compound	space group	theory	result
CsPb(BF4)3	Cm	r2SCAN meta-GGA	hole mass (at 10° from [101]) 11 m_e; hole mass (along b) 18 m_e; hole mass (at 9° from [10−1]) 18 m_e
K₃BeF₅	I4/mcm	r2SCAN meta-GGA	hole mass (in the ab plane) 4.9 m_e; hole mass (along c) 18 m_e
CuZn₄(TeO₃)₄Cl₂	P-1	r2SCAN meta-GGA	hole mass (at 19° from a) 6.7 m_e; hole mass (at 18° from [111]) 14 m_e
LiYbW₂O₈	P2/c	r2SCAN meta-GGA	hole mass (along c) 7.7 m_e; hole mass (along b) 22 m_e; hole mass (normal to the bc plane) 28 m_e
Zn₄MnS₅	Cm	r2SCAN meta-GGA	hole mass (at 19° from a) 0.66 m_e; hole mass (at 19° from the normal to the ab plane) 1.4 m_e; hole mass (along b) 3.7 m_e
Ca₃Al₂P₄	Pnnm	r2SCAN meta-GGA	hole mass (along c) 0.24 m_e; hole mass (along b) 0.86 m_e; hole mass (along a) 5.5 m_e
Na₃LuCl₆	R-3	r²SCAN+rVV10	hole mass (in the ab plane) 5.2 m_e; hole mass (along c) 2.8 m_e
BaB₂S₃O₁₃	Pnma	r2SCAN meta-GGA	hole mass (along c) 2.2 m_e
CsCuNiF5	Imma	r²SCAN+U	hole mass (along b) 5.0 m_e; hole mass (along a) 10 m_e; hole mass (along c) 23 m_e
Tl₂NpF₆	Cmcm	r2SCAN meta-GGA	hole mass (along b) 23 m_e; hole mass (along c) 23 m_e; hole mass (along a) 47 m_e
Li₄Dy₃BiS₈	R-3m	r2SCAN meta-GGA	hole mass (in the ab plane) 0.62 m_e; hole mass (along c) 1.2 m_e
LaGdCu₂O₄	P-3m1	r2SCAN meta-GGA	hole mass (in the ab plane) 8.3 m_e; hole mass (along c) 2.5 m_e
Pb₃VCl₈	C222	r²SCAN+U+rVV10	hole mass (along c) 2.4 m_e; hole mass (along a) 2.6 m_e; hole mass (along b) 12 m_e
CaAl₉ZrO₁₅(BO₃)	P6₃/m	r2SCAN meta-GGA	hole mass (in the ab plane) 6.7 m_e; hole mass (along c) 17 m_e
α-PbO2-type germania	Pbcn	r2SCAN meta-GGA	hole mass (along a) 0.92 m_e; hole mass (along c) 7.4 m_e; hole mass (along b) 13 m_e
NaCdAsO4	Pnma	r2SCAN meta-GGA	hole mass (along b) 1.9 m_e; hole mass (along c) 4.7 m_e; hole mass (along a) 8.6 m_e